* O-vacancy defect near the Hf0.5Zr0.5O2(100) (orthorhombic)/SiO2 (amorphous) interface, 1.9 Å deep in the a-SiO2 layer measured from interface 1, bonded to 2 Si: DFT-HSE06 (remark: one site in one model) M_tot (spin) for charge state 0 0.00 μB, d(Si–Si), shortest across the vacancy in the 0 charge state 2.40 Å
* W-site Ni in free-standing 2H-WSe2 single layer: DFT-HSE06 (remark: such sites, shapes and spins missed their lab check) total magnetic moment (spin only) in charge state +1 1 μB, Ni–Se bond length to the nearest neighbor (q = +1) 2.31 Å, Bader partial charge on the Ni atom, cell charge +1 0.34 e, Ni–Se bond length to the nearest neighbor (q = 0) 2.31 Å, Bader partial charge on the Ni atom, cell charge 0 0.35 e, total magnetic moment (spin only) in charge state -1 5 μB
* Bi_Ga point defect in suspended monolayer GaSe: DFT-HSE06 (remark: such sites, shapes and spins missed their lab check) total magnetic moment (spin only) in charge state +2 0.0 μB, Bi–Se bond length to the nearest neighbor (q = +2) 2.65 Å, Bader partial charge on the Bi atom, cell charge +2 0.88 e, total magnetic moment (spin only) in charge state +1 1 μB, Bi–Se bond length to the nearest neighbor (q = +1) 2.71 Å, Bader partial charge on the Bi atom, cell charge +1 0.79 e
* V_O–2H complex near the interface of a-Al2O3 on a-InGaZn4O7, in the amorphous InGaZn4O7, 1.0 Å away from interface 1: DFT-HSE06 (remark: one site in one model; the passivant doesn't stay bonded at the defect) M_tot (spin) for charge state +4 0.00 μB
* oxygen vacancy near the a-Al2O3/a-In3GaZn2O8 interface, 0.4 Å deep in the a-Al2O3 layer measured from interface 1, bonded to 3 Al: DFT-HSE06 (remark: one site in one model) M_tot (spin) for charge state +2 0.00 μB, d(Al–Al), shortest across the vacancy in the +2 charge state 3.41 Å
* interstitial H near the interface in model 2 of a-SiO2 on a-InGaZnO4, 3.5 Å from interface 2 in a-InGaZnO4, bonded to 1 O for q = +1 and to 1 Ga + 1 In for q = -1: DFT-HSE06 (remark: one site in one model) M_tot (spin) for charge state -1 0.00 μB, shortest bond distance from the H atom, to a neighbouring Ga, charge state -1 1.75 Å, q_IAO(H), charge state -1 -0.22 e
* •C≡Si3 center with H added close to the SiO2/4H-SiC{0001} interface, in the 4H-SiC, 0.9 Å away from interface 2 with SiO2, C face (000-1): DFT-HSE06 (remark: one site in one model) M_tot (spin) for charge state 0 0.00 μB
* oxygen vacancy near the a-Al2O3/a-SiO2 interface, 0.5 Å deep in the a-SiO2 layer measured from interface 1, bonded to 1 Al and 1 Si: DFT-HSE06 (remark: one site in one model) M_tot (spin) for charge state +1 1 μB, shortest Si-Al distance across the vacancy in charge state +1 3.23 Å, largest atomic Hirshfeld spin population, on Si, charge state +1 0.52 μB
* H_i in the interfacial region of SiO2 on Si(110), 0.2 Å on the Si side of interface 1, coordinated by 1 Si at charge +1 and by 1 Si at charge -1: DFT-HSE06 (remark: one site in one model; its depth differs with its charge) M_tot (spin) for charge state -1 0.00 μB, shortest bond distance from the H atom, to a neighbouring Si, charge state -1 1.505 Å, q_IAO(H), charge state -1 -0.13 e
* H interstitial near the amorphous Al2O3/amorphous InGa3Zn2O8 interface, 3.0 Å from interface 2 in a-InGa3Zn2O8, bonded to 1 O for q = +1 and to 1 Ga + 1 In for q = -1: DFT-HSE06 (remark: one site in one model) M_tot (spin) for charge state 0 1 μB, shortest bond distance from the H atom, to a neighbouring Ga, charge state 0 1.536 Å, q_IAO(H), charge state 0 -0.19 e, largest atomic Hirshfeld spin population, on O, charge state 0 0.52 μB
* interstitial H near the interface of Al2O3 on As-terminated In0.5Ga0.5As(001), 9.2 Å into the In0.5Ga0.5As from interface 1, the upper As-terminated (001) face of In0.5Ga0.5As against Al2O3, bonded to 1 As + 1 In at charge +1, bonded to 1 Ga at charge -1: DFT-HSE06 (remark: one site in one model; its depth differs with its charge) M_tot (spin) for charge state -1 0.00 μB, shortest bond distance from the H atom, to a neighbouring Ga, charge state -1 1.656 Å, q_IAO(H), charge state -1 -0.18 e
* Si dangling bond (backed by two Si and one O) with P in place of the Si near the interface of Al2O3 on Si(001), interface 2 (lower Si(001) face in contact with Al2O3), 0.6 Å into the Si: DFT-HSE06 (remark: one site in one model) M_tot (spin) for charge state 0 0.00 μB, shortest bond distance from the P atom, to a neighbouring O, charge state 0 1.656 Å, q_IAO(P), charge state 0 0.34 e
* Mo-site Mg in free-standing 2H-MoTe2 single layer: DFT-HSE06 (remark: the spin is unsure; may be a broken-symmetry spin state; such sites, shapes and spins missed their lab check) total magnetic moment (spin only) in charge state -2 2 μB
* interstitial La in amorphous Si2N2O, charge state +1, averaged over cells: DFT-r2SCAN (remark: a learned potential made the glass; the guest binds to a flaw of the glass in some cells) M_tot at the migration IS 0 μB, d_NN(La) in the initial state of migration 2.18 Å, lattice strain energy of the amorphous network before the migration jump 6.48 eV
* V_O–2H complex near the interface of a-HfO2 on a-InGa3Zn2O8, in the amorphous HfO2, 0.2 Å away from interface 1: DFT-HSE06 (remark: one site in one model; the passivant doesn't stay bonded at the defect) M_tot (spin) for charge state +4 0.00 μB
* free-standing graphene with a ten-atom hole (two fused rings) whose 8 rim atoms each carry one H, in a periodic sheet of 94 atoms: r²SCAN+rVV10 net spin magnetisation 0.00 μB, radius of the widest straight channel through the sheet (to the nuclei) 2.15 Å, out-of-plane buckling 0.02 Å, largest displacement of an atom as the defect relaxes 0.33 Å